Computed values

hydroxylated α-cristobalite SiO$_2$(101) (4.9 OH/nm², single silanols), etch step (*O)3SiF + HCOOH(g) → (*O)2SiF(OCHO) + *OH (HCOOH breaking the Si-O back bond), simulation box with 1.63 nm² in-plane area / HSE06-D3(BJ)//r2SCAN+rVV10 with a ωB97M-V cluster correction (remark: not checked against measurements) / pre-reaction adsorption energy (negative = favorable) -0.68 eV / ΔE (separated reactants → product) 0.62 eV
F-43m InAs with [Ge_As] = 1.1×10²¹ cm⁻³ (6.25% of As sites), ordered neutral dopants, r2SCAN+rVV10 lattice parameters of the pristine host, spin-orbit coupling neglected / TASK on r2SCAN geometries (remark: the same calculation in HSE06 missed its lab check) / shift of the absorption onset to higher energy on adding as many holes to the rigid bands of the undoped host 0.574 eV / rigid-band m*$_{opt}$ of the dopant-free host at matched hole concentration 0.484 m0 / unscreened plasma energy of the undoped host in the rigid-band approximation at the same hole concentration 1.78 eV
Si$_{0.5}$Ge$_{0.5}$(100)-(2×1):H (1 H per dimer atom), reaction Mo(CO)6 → Mo(CO)5* + CO, 1.22 nm² supercell, gas pressure 10 Pa / transition-state theory on optB88-vdW//r2SCAN+rVV10 (remark: r2SCAN+rVV10 missed its lab check on sticking probabilities; one random arrangement of the alloy) / Arrhenius activation energy for reaction from the adsorbed state (250 °C) 1.30 eV / log10 of the rate constant from the adsorbed state in s⁻¹ at 250 °C 1.2 / decadic logarithm of the reverse reaction rate constant, k in s⁻¹, at 250 °C 5.0 / decadic logarithm of the reaction probability per incident molecule at 250 °C -11.4
ZnGaInO$_4$ in P2/m, no. 10, F$_{i}$–H$_{i}$ pair, C1-symmetry configuration with q = 0, row-wise Ga–Zn order / HSE06 at r2SCAN's lattice / H–O bond length at the defect (84-site supercell, single k-point) 0.964 Å / H···F distance from the defect's H to the nearest acceptor it faces (84-site supercell, single k-point) 2.024 Å / F–Ga bond length at the defect (84-site supercell, single k-point) 1.929 Å
delta-Ni$_2$Si, J ∥ [010] on (100), single crystal, Fuchs-Sondheimer-type diffuse surfaces with p = 0 / r2SCAN + a Boltzmann size-effect model (remark: not checked against measurements; its bulk resistivity comes from a calculation that missed its lab check) / square-wire resistivity at 295 K and 5 nm linewidth 38.8 uOhm cm / square-wire resistivity at 295 K and 10 nm linewidth 27.5 uOhm cm / square-wire resistivity at 295 K and 20 nm linewidth 21.8 uOhm cm
Ag impurity at a Σ19 [1$\bar{1}$0](331) symmetric tilt GB in fcc Cu, substitutional at a Cu site 3.3 Å from the GB plane, one solute per 1.11 nm² / r²SCAN (remark: this method missed its lab check) / solute binding energy relative to a substitutional site in bulk Cu, negative if bound -0.09 eV
AuBe5-type Cu$_5$Lu, DFT-r2SCAN optimised crystal structure / HSE06 + Boltzmann transport with a constant mean free path (remark: the same calculation in r2SCAN missed its lab check) / 295 K ordinary Hall coeff. (low field, − for electrons, + for holes) 0.783 ×10⁻¹⁰ m³/C
substitutional In at the Ni site 0.5 Å below the Ni/Si-terminated NiSi(111) surface, indices refer to a cell with b < a < c / r2SCAN+rVV10 on rescaled rev-vdW-DF2 geometries (remark: the same calculation in rev-vdW-DF2 missed its lab check on pure metals; a host atom moved far off its site) / substitution energy ΔE$_{sub}$ (In source: InH$_3$ gas minus 3/2 H$_2$, Ni sink: bulk ferromagnetic Ni) -1.52 eV
the gas-phase reaction Rh(EtCp)(C2H4)2 + NH3 → Rh(NH2)(C2H4)2 + EtCpH / transition-state theory on CCSD(T)//PBE0-D3(BJ) (remark: not checked against measurements; the saddle lies below the separated products; the barrier from the reactants' complex may be much higher) / log10 of the pseudo-first-order rate constant in s⁻¹ at 100 Pa of co-reactant and 200 °C -16.8 / log10 of the pseudo-first-order rate constant in s⁻¹ at 100 Pa of co-reactant and 300 °C -13.5 / log10 of the pseudo-first-order rate constant in s⁻¹ at 100 Pa of co-reactant and 400 °C -11.1
Si–N bond cleavage in SiH$_2$(NH$_2$)–NHSiH$_3$ (cluster model of H-rich nitride or polysilazane) by H$_3$PO$_4$ in aqueous solution, extra explicit waters: 3, etchant: 1 M, mechanism: associative / ωB97M-V/SMD//B3LYP-D4 (remark: this method missed its lab check) / electronic energy change on forming the reactant complex from the isolated reactants -69.3 kJ/mol / ΔE‡_el (separated reactants → TS1, Si-O bond formation) -66.1 kJ/mol / relative electronic energy of the first intermediate (adduct, separated reactants = 0) -110.6 kJ/mol / electronic energy of TS2 (2 H transfers) relative to the separated reactants -69.1 kJ/mol / electronic energy of the second intermediate (adduct) relative to the isolated reactants -120.7 kJ/mol / electronic energy of the post-reaction complex with respect to the separated reactants -140.4 kJ/mol
H$_3$PO$_4$ attack on a Si(OSiH$_3$)$_2$Cl-OSiH$_3$ cluster representing SiO$_2$ with Si–O bond rupture in aqueous medium, extra explicit waters: 3, etchant: 1 M, mechanism: associative / r2SCAN-D4/SMD//B3LYP-D4 (remark: this method missed its lab check) / Gibbs energy of activation at 25 °C taken as the largest increase from the reactants or any preceding minimum 68.9 kJ/mol / per-bond log10 TST rate (rate in s⁻¹) for 1 M etchant at T = 25 °C 0.7
a-HfO$_2$ slab with 6.7 surface OH per nm², reaction HfCp2Me2 → Hf(C5H5)2Me* + Me* (HfCp2Me2 = bis(cyclopentadienyl)dimethylhafnium), 1.19 nm² supercell, gas pressure 10 Pa / transition-state theory on HSE06-D3(BJ)//r2SCAN+rVV10 (remark: r2SCAN+rVV10 missed its lab check on sticking probabilities; a lower path may exist; one patch of a glass that a learned potential made; with estimated vibrations) / log10 of the rate constant from the adsorbed state in s⁻¹ at 250 °C -2.0
β-Ga$_2$O$_3$, O$_{i}$, defect charge of -2 / r²SCAN (remark: such values missed their lab check, which had only other elements) / initial-state Ga 2p core-level shift ΔE$_B$ with respect to the perfect crystal for the atom at 2.0 Å from the defect centre -0.75 eV / average initial-state Ga 2p core-level shift (CLS, binding-energy scale) from pristine bulk for 2 atoms in the shell 2.1 Å from the defect center, lower in value of the shell's 2 environments -1.02 eV / initial-state chemical shift of the gallium 2p binding energy, referenced to the perfect lattice, for the atom with the higher value of 2 distinct kinds lying 2.1 Å from the centre of the defect -0.69 eV / initial-state E$_B$(defective) − E$_B$(pristine) for Ga 2p, averaged over 2 atoms 3.0 Å from the defect center -0.47 eV
bare wurtzite ZnO(10-10), surface Zn atom (bonded to 3 O, and to N of the adsorbate; 0.1 Å above the adsorbate-free surface's top heavy atom; one of 3 alike) beside the adsorbed product of the step Hf(NMe2)3* → Hf(NMe2)2* + NMe2* (earlier: Hf(NMe2)4 dissociates at its bond to NMe2), coverage 0.75 per nm² / r2SCAN ΔSCF on r2SCAN+rVV10 geometries (remark: its lab check passed, but had no case like this; the product may have lower forms) / binding energy offset of the zinc 2p3/2 photoemission peak from the substrate's own peak 0.31 eV / Zn 2p3/2 BE shift from the substrate line (initial-state part only) 0.33 eV / ΔBE_final(Zn 2p3/2) vs. substrate peak -0.02 eV
the gas-phase dissociation CdF2 → CdF + F / CCSD(T)//ωB97X-D3(BJ) (remark: not checked against measurements) / BDE at 0 K 4.43 eV
Si-O bond-breaking step in wet etching of low-k SiCOH (modeled by the Si(CH$_3$)(OH)$_2$-OSi(OH)$_3$ cluster) by aqueous OH⁻, extra explicit waters: 3, etchant: 1 M, mechanism: associative / ωB97M-V/C-PCM//B3LYP-D4 (remark: this method missed its lab check) / Gibbs energy of activation at 25 °C taken as the largest increase from the reactants or any preceding minimum 61.3 kJ/mol / per-bond log10 TST rate (rate in s⁻¹) for 1 M etchant at T = 25 °C 2.0
gaseous CoF4, name: cobalt tetrafluoride / ωB97M-V//ωB97X-D3(BJ) (remark: a ground state's spin is unsure) / cation relaxation energy (E$_{relaxed}$ − E$_{neutral}$ geometry) -0.48 eV
Mo(110), with half a layer of O in threefold hollows (2×1), reaction Ru(dmbd)(CO)3 → Ru(dmbd)(CO)2* + CO* (Ru(dmbd)(CO)3 = tricarbonyl(2,3-dimethylbutadiene)ruthenium), 1.12 nm² cell, gas at 10 Pa / transition-state theory on rev-vdW-DF2//r2SCAN+rVV10 (remark: this method missed its lab check on sticking probabilities; includes a rearrangement of the surface; the product can fall back, so it assumes a further step that takes 1 s; the product is barely a minimum) / base-10 logarithm of the per-site net rate in s⁻¹ at 150 °C, assuming no competing reactions -2.0 / base-10 logarithm of the per-site net rate in s⁻¹ at 250 °C, assuming no competing reactions -1.5 / base-10 logarithm of the per-site net rate in s⁻¹ at 350 °C, assuming no competing reactions -2.4 / base-10 logarithm of the per-site net rate in s⁻¹ at 450 °C, assuming no competing reactions -4.3
interstitial Ni impurity in carbon-doped silicon oxide (SiCOH) with 2 CH3 per 3 Si, q = +1 e, Fermi level in mid-gap, arithmetic mean over the global-minimum sites of the cells / r2SCAN+rVV10 on r2SCAN geometries (remark: not checked against measurements; the glass is a bond-switching model) / E$_{sol}$ vs. bulk Ni 2.54 eV / incorporation energy relative to an isolated Ni atom -2.31 eV
N/Ru(0001) with 5.3 N atoms nm⁻² adsorbed on the originally clean surface, reaction 1/2 N2(g) → N(surface), periodic surface cell, 0.76 nm² in area / RPBE//r2SCAN+rVV10 (remark: r2SCAN+rVV10 missed its lab check) / average reaction energy from zero to this coverage -0.46 eV / mean reaction energy between 4.0 nm⁻² and this coverage 0.06 eV
subsurface interstitial N under the Al-terminated θ-CuAl2(001) surface, 1.4 N atoms/nm², most stable site 2.15 to 5 Å deep / RPBE on rescaled rev-vdW-DF2 geometries (remark: the same calculation in rev-vdW-DF2 missed its lab check on pure metals) / ΔE$_{abs}$ for NH$_3$(g) → N(abs) + 3/2 H$_2$(g) (negative if exothermic) 0.36 eV / ΔE relative to on-surface N 0.54 eV
gas-phase dissociative electron attachment e⁻ + MoMe → Mo + CH3⁻ / ωB97M-V//ωB97X-D3(BJ) (remark: not checked against measurements) / 0 K thermochemical threshold energy 2.02 eV
gas-phase ligand exchange between TiBr$_4$ and Si$_2$H$_6$ to form TiHBr$_3$ and SiH$_3$SiH$_2$Br / ωB97M-V//ωB97X-D3(BJ) (remark: not checked against measurements) / 298 K activation enthalpy for the singlet channel measured from the separated-reactant asymptote 115.1 kJ/mol
an extra F atom in amorphous TiN, mean over cells, without zero-point energy / r²SCAN (remark: not checked against measurements; a cell of the glass isn't fully settled; a most stable site has a host atom moved to another place, and a lower one may have been missed; a learned potential made the glass) / solution energy E$_{sol}$ at the lowest-energy site (per atom, referenced to F$_2$ gas) -4.60 eV
adsorbed MoOCl$_4$ + adsorbed Si → adsorbed MoOCl$_3$ + adsorbed SiCl on Si-terminated tetragonal MoSi$_2$(112) / harmonic transition-state theory on rev-vdW-DF2 (remark: this method missed its lab check on barriers; the surface itself rearranges) / common logarithm of the rate constant of the forward reaction in s⁻¹ per site, at 200 °C and unit coverages 5.6 / common logarithm of the rate constant of the forward reaction in s⁻¹ per site, at 300 °C and unit coverages 6.8 / common logarithm of the rate constant of the forward reaction in s⁻¹ per site, at 400 °C and unit coverages 7.7 / lg(k$_{rev}$/s⁻¹) at 300 °C, site-normalised, unit coverages 0.4
bare monoclinic ZrO2(-111), B atom (in B2H6; bonded to 3 H, and to O of the surface) of reacted B2H6 (rearranged), coverage 0.75 per nm² / PBEsol ΔSCF on r2SCAN+rVV10 geometries (remark: not checked against measurements; other products may be lower) / B 1s core-level shift (CLS) from the line of B with bonds to 4 H and to B in gas-phase B$_2$H$_6$ -1.43 eV
Ir(MeCp) adsorbed on Ir(111) precovered with 5.0 O per nm², slab area 1.61 × 10⁻¹⁴ cm² per cell / rev-vdW-DF2 / shortest adsorbate-surface Ir-Ir bond length 2.55 Å / longest Ir-C bond length in the adsorbate 2.23 Å / longest C–C bond in the adsorbed species 1.49 Å
Lu-doped wurtzite Al$_{0.83}$Sc$_{0.17}$N with Lu on 2.08% of cation sites, zero stress, one Al$_{39}$Sc$_8$LuN$_{48}$ SQS supercell, coherent switching path through the planar layered-hexagonal structure / r2SCAN+rVV10 (remark: not checked against measurements) / energy barrier for polarization reversal 148.2 meV per formula unit / relative energy of the reversed state (initial state = 0, dopants not redistributed) 1.3 meV per formula unit / P$_{sp}$ (half the switching charge along c) 122.8 μC/cm²
amorphous indium gallium zinc oxide with an atomic ratio of In:Ga:Zn = 2:2:1, O atom (bonded to 2 In and 1 Ga at 1.83 to 2.16 Å), defect-free, melt-quenched sample 1 / HSE06 on r2SCAN geometries (remark: such values missed their lab check; a learned potential made the glass) / C_Q (e²qQ/h) of ¹⁷O 4.94 MHz
elementary step CNH$_2$* → NH$_2$* + C* on TaSi$_2$(10$\bar{1}$2) with Si termination / RPBE//rev-vdW-DF2 (remark: not checked against measurements; the surface itself rearranges) / reaction energy at infinite separation of the adsorbed species -0.46 eV
aqueous conversion of [HfCl5(H2O)]⁻ (octahedral, singlet) to [HfCl5(H2O)2]⁻ (pentagonal bipyramidal, singlet), balancing H2O in the liquid state / ωB97M-V/SMD//B3LYP-D4 with 12 explicit outer waters and a learned potential's vibrations (remark: not checked against measurements; unsure by about 10 kJ/mol) / standard-state Gibbs free energy change (25 °C) 9.0 kJ/mol
amorphous In2O3, O atom (bonded to 4 In at 2.08 to 2.23 Å), defect-free, quenched sample 1 / r2SCAN with semicore states (remark: such values missed their lab check; a learned potential made the glass) / C_Q (e²qQ/h) of ¹⁷O -2.80 MHz